First-principles data

When BaAg2O2 [P-3m1] is calculated with r²SCAN, the formation energy is -1.10 eV/atom.

We ran r²SCAN on ordered V3W1.5Mo0.5 [P2_1/m] (spin-restricted) and found that its shear modulus is 41.1 GPa and its Young's modulus is 117 GPa.

We ran revTPSS on Nb2TcOs [Fm-3m] and found that its volume is 15.8 Å³/atom.

We ran r²SCAN on AgIn3Sb2Te2 [Fmm2] (spin-restricted) and found that its formation energy is -0.28 eV/atom.

When tin(II) telluride [Pnma] is calculated with AFQMC on cohesion (with the RPA's size correction), the cohesive energy by AFQMC is 3.181 eV per atom and the share of the cohesive energy that comes from correlation is 62 %. Measurements on SnTe (Fm-3m) find a cohesive energy of 568 kJ/mol (heats of formation).

We ran r²SCAN on cesium metaborate [R-3c] and found that its bulk modulus is 27 GPa.

When LiAgAl2Se4 [I-4] is calculated with r²SCAN, the density is 4.21 g/cm³, the energy above competing phases is -2 meV/atom and the cohesive energy is 3.72 eV/atom.

We ran r²SCAN on SrRu3O9 [C2/m] and found that its largest atomic moment is 0.96 μB, its magnetisation is 0.00 T and its size of the spin polarisation at Fermi level is 0.00 %.

We ran G0W0@r²SCAN, with spin-orbit coupling where it matters, averaged at 300 K, over all directions on InSiTe3 [P-31m] (start: r²SCAN, carriers: electrons) and found that its mean electron mass by G0W0 is 0.34 mₑ.

When FeCrO3 [R-3] is calculated with r²SCAN, the density is 5.26 g/cm³, the energy above competing phases is 10 meV/atom and the cohesive energy is 5.38 eV/atom. In experiments on FeCrO3 (R-3c), the density is 5 g/cm³.

We ran r²SCAN on Ba4Fe4O11 [P1] (remark: not an altermagnet) and found that its spin polarisation of a current along its best direction is 0.00 %, its largest altermagnetic splitting is 0.00 eV and its mean altermagnetic splitting is 0.000 eV.

We ran r²SCAN+rVV10 on a (101)-oriented Ga2SiTe surface [I-42d] and found that its surface energy is 0.85 J/m2.

When CaVO2 [R-3m] (gap: HSE06, wavelength: 589, thickness: 500) is calculated with r²SCAN+U, the calculated Kane energy of the transition across the least direct gap is 0.08 eV.

We ran r²SCAN+rVV10 on Sc7Rh2Se2 [Imm2] and found that its bulk modulus is 92 GPa.

We ran r²SCAN+U on a (100)-oriented CaMn2F6 surface [P4_2/mnm] and found that its surface energy is 0.63 J/m2.

When Nb2Cr2C3 [C2/m] is calculated with r²SCAN, the largest atomic moment is 1.20 μB, the magnetisation is 0.00 T, the size of the spin polarisation at Fermi level is 0.00 % and the lead of parallel spins over the best other order is -45 meV per magnetic atom.

We ran r²SCAN on antiperovskite Ti3TlC and found that its net magnetic moment is 0.00 μB/atom.

When a (221)-oriented Ti8C3N2 surface [C2/m] is calculated with r²SCAN, the work function is 3.72 eV.

We ran r²SCAN on Al2IrO6 [P4_2/mnm] and found that its bulk modulus is 244 GPa.

When a (105)-oriented MgAu7Al2 surface [I4/mmm] is calculated with r²SCAN, the work function is 4.50 eV.

We ran r²SCAN on Cu3NbO4 [I-42m] and found that its density is 5.84 g/cm³, its energy above competing phases is 206 meV/atom, its cohesive energy is 5.03 eV/atom and its states at Fermi level is 0.04 per eV per atom.

When C16H12N2ClF [P-1] is calculated with HSE06+D3, the calculated least direct gap is 2.72 eV, the density is 1.44 g/cm³ and the energy above competing phases is 272 meV/atom.

When BaSbF5 [Pbcm] is calculated with r²SCAN, the shear modulus is 18 GPa and the Young's modulus is 45 GPa.

When a (20-1)-oriented Sc2Mn3Al surface [C2] is calculated with r²SCAN, the surface energy is 1.62 J/m2.